Computed values

Q: What does PBE give for Cu2V6CO (P4/mmm, tetragonal) (+3% (001) biaxial strain) (remark: doubtful)?
A: The E(ε) − E(0) is 21.72 meV/atom.